Simulation summary

* monoclinic O5Ta2 (C2/m, No. 12): r2SCAN+rVV10 spontaneous polarisation 0.0 μC/cm²
* trigonal MgO8Zn7 (P3m1, No. 156): DFT (r2SCAN) spontaneous polarisation 83.7 μC/cm², switching barrier upper bound 48.5 meV/atom, polar well depth upper bound 48.5 meV/atom, ideal switching field upper bound 20.7 MV/cm, non-polar reference's energy above the crystal 48.5 meV/atom
* trigonal CCaO3 (P321, No. 150): DFT (r2SCAN) spontaneous polarisation 0.0 μC/cm²
* monoclinic GdGeKS4 (P2_1, No. 4): r2SCAN+rVV10 spontaneous polarisation 10.8 μC/cm², switching barrier upper bound 9.7 meV/atom, polar well depth upper bound 9.7 meV/atom, ideal switching field upper bound 8.9 MV/cm, non-polar reference's energy above the crystal 9.7 meV/atom
* orthorhombic Nd4O4Se3 (Amm2, No. 38): DFT (r2SCAN) (remark: 4f levels left out) spontaneous polarisation 4.4 μC/cm², switching barrier upper bound 4.5 meV/atom, polar well depth upper bound 4.5 meV/atom, ideal switching field upper bound 14.2 MV/cm, non-polar reference's energy above the crystal 4.5 meV/atom
* HgCr2O7 (P32): r2SCAN+rVV10 spontaneous polarisation 1.0 μC/cm², switching barrier upper bound 5.3 meV/atom, polar well depth upper bound 5.3 meV/atom, non-polar reference's energy above the crystal 5.3 meV/atom
* orthorhombic AgInS2 (Pna2_1, No. 33): DFT (r2SCAN) spontaneous polarisation 54.4 μC/cm², switching barrier upper bound 102 meV/atom, polar well depth upper bound 102 meV/atom, ideal switching field upper bound 29.8 MV/cm, non-polar reference's energy above the crystal 102 meV/atom
* orthorhombic C5H7O2Tl (Iba2, No. 45): r2SCAN+rVV10 spontaneous polarisation 12.7 μC/cm², switching barrier upper bound 12.2 meV/atom, polar well depth upper bound 2.0 meV/atom, ideal switching field upper bound 76.3 MV/cm, non-polar reference's energy above the crystal 2.0 meV/atom
* Na4Ni7(PO4)6 (Cm): r2SCAN+U spontaneous polarisation 15.6 μC/cm², switching barrier upper bound 6.6 meV/atom, polar well depth upper bound 6.6 meV/atom, ideal switching field upper bound 9.9 MV/cm, non-polar reference's energy above the crystal 6.6 meV/atom
* HgCdS2 (Pna21): r2SCAN+rVV10 spontaneous polarisation 52.8 μC/cm², switching barrier upper bound 82.9 meV/atom, polar well depth upper bound 82.9 meV/atom, ideal switching field upper bound 18.1 MV/cm, non-polar reference's energy above the crystal 82.9 meV/atom
* orthorhombic FeInO5Sr2 (Cmc2_1, No. 36): r2SCAN+U spontaneous polarisation 42.0 μC/cm², switching barrier upper bound 85.1 meV/atom, polar well depth upper bound 85.1 meV/atom, ideal switching field upper bound 39.3 MV/cm, non-polar reference's energy above the crystal 85.1 meV/atom
* orthorhombic BeCdSe2 (Pmc2_1, No. 26): DFT (r2SCAN) spontaneous polarisation 59.4 μC/cm², switching barrier upper bound 227 meV/atom, polar well depth upper bound 227 meV/atom, ideal switching field upper bound 41.7 MV/cm, non-polar reference's energy above the crystal 227 meV/atom